First-principles data

SG4 run on F6HgZr (space group P-31c) (remark: doubtful: it relaxed to a cell whose proportions differ from the given one's by over 8%) finished: direction-averaged hole mass mh (harmonic mean) = 1.748 m₀
WC run on Ag5FCl4 (space group I4/mmm) finished: direction-averaged hole mass mh (harmonic mean) = 1.941 m₀
DFT (PBEsol) run on Sr2FeAsO6 (space group I4/m), spins ferromagnetic (remark: doubtful: the gap is so narrow that the bands may be inverted) finished: direction-averaged hole mass mh (harmonic mean) = 0.730 m₀
r2SCAN meta-GGA run on Cl6Mn2Pb (space group P-31m), -2% uniaxial deformation along [0001] (remark: doubtful) finished: direction-averaged hole mass mh (harmonic mean) = 1.371 m₀
r²SCAN+D3(BJ) run on LuScH2Br4 (space group P-6) finished: direction-averaged hole mass mh (harmonic mean) = 1.367 m₀, energy relative to the P-6m2 ordering = -1.726 meV atom⁻¹
PBEsol+D3 run on CS2 (space group Cmce), at 0.5 GPa finished: direction-averaged hole mass mh (harmonic mean) = 1.355 m₀
HLE16 run on CdCl6In2Mg (space group R3) finished: direction-averaged hole mass mh (harmonic mean) = 2.657 m₀
r2SCAN meta-GGA run on tetragonal rutile O2Sn, +1.5% (100) biaxial strain finished: direction-averaged hole mass mh (harmonic mean) = 1.499 m₀, elastic strain energy = 4.820 meV atom⁻¹, mean in-plane normal stress in the tension-positive convention = 4.242 GPa
r2SCAN meta-GGA run on wurtzite AsGa (space group P6_3mc), (11-20) biaxial strain, ε∥ = +3%, ε⊥ = 0 finished: direction-averaged hole mass mh (harmonic mean) = 0.068 m₀, elastic strain energy = 20.94 meV atom⁻¹, mean in-plane normal stress in the tension-positive convention = 4.745 GPa [measured: unstrained AsGa (F-43m): hole mass 0.5 m_e (298 K)]
r2SCAN meta-GGA run on PbSnSb2O8 (space group C2/m) finished: direction-averaged hole mass mh (harmonic mean) = 1.102 m₀
r²SCAN+rVV10 run on C4H10Cl2N10Zn (space group C2/c), at 4 GPa (remark: doubtful) finished: direction-averaged hole mass mh (harmonic mean) = 4.836 m₀
r2SCAN meta-GGA run on Cd3S2Se4Zn3 (space group Pm) finished: direction-averaged hole mass mh (harmonic mean) = 0.344 m₀
r2SCAN meta-GGA run on Au3NaTe4Zr (space group P-42m), (100) biaxial strain, ε∥ = -3.6%, ε⊥ = 0 (remark: doubtful) finished: direction-averaged hole mass mh (harmonic mean) = 0.546 m₀
BEEF-vdW run on θ-Al2O3 (space group C2/m), +3.6% uniaxial deformation along [100] finished: direction-averaged hole mass mh (harmonic mean) = 4.558 m₀, elastic strain energy = 7.159 meV atom⁻¹, uniaxial stress (tension positive) = 6.781 GPa
MVS run on Ba2Br2FH (space group P-4m2) finished: direction-averaged hole mass mh (harmonic mean) = 1.991 m₀
MS0 run on PbS2Sn (space group Amm2), (001) biaxial strain, ε∥ = +1%, ε⊥ = 0 finished: direction-averaged hole mass mh (harmonic mean) = 0.213 m₀